First-principles data

| compound | space group | case | functional | cubic forces at classical thermal displacements percent of harmonic | four phonon percent of heat carrying phonons scattering | tunnelling percent of conductivity |
|---|---|---|---|---|---|---|
| AuGaO2 | P63/mmc | at 600 K | r2SCAN | 24 | 16 | 3 |